Simulation summary

According to r²SCAN, an O atom (bonded to 2 In and 1 Ga; 3.51 Å from the defect) at an O vacancy (charge +2; the missing O was bonded to 4 In; nearest metals In at 2.1 Å, In at 2.3 Å, In at 2.7 Å, In at 2.9 Å and In at 3.2 Å) in a-In–Ga–Zn–O with cation ratio In:Ga:Zn = 10:1:1 (remark: such values missed their lab check; a learned potential made the glass) has a ¹⁷O quadrupole coupling C_Q (eQV_zz/h) of 3.14 MHz and an electric-field-gradient (EFG) asymmetry η of 0.62.